Computed values

Q: What does r²SCAN+rVV10 give for intermetallic VAg6In in P4/mmm, #123 (remark: not the ground state)?
A: The net magnetic moment μ is 0.41 μ_B/atom.

Task: estimate the ωB97X result for Mn2HfTeO8 in Cmmm, #65 (moments aligned ferromagnetically).
Answer: net magnetic moment μ 0.50 μ_B/atom

Task: estimate the r2SCAN meta-GGA result for intermetallic Fe2Pt in P-3m1, #164.
Answer: net magnetic moment μ 2.21 μ_B/atom

Q: What does GGA-PBEsol give for the lead iron niobium oxide Pb2FeNbO6 in Fm-3m, #225 (+2.4% axial strain in the [110] direction) (remark: not the ground state)?
A: The net magnetic moment μ is 0.48 μ_B/atom.

Task: estimate the DFT-LDA result for intermetallic WIr2Co in Ama2, #40.
Answer: net magnetic moment μ 0.00 μ_B/atom

Q: What does GGA-PBEsol give for KSmSe2 in R-3m (-2% uniaxial strain along [11-20])?
A: The net magnetic moment μ is 1.25 μ_B/atom.

Task: estimate the r²SCAN+rVV10 result for the manganese bromide MnBr3 in R-3, #148 (ferromagnetic (10-10) sheets with alternating magnetization).
Answer: net magnetic moment μ 0.00 μ_B/atom

Q: What does r²SCAN0 give for LaCuF6 in R-3m?
A: The net magnetic moment μ is 0.25 μ_B/atom.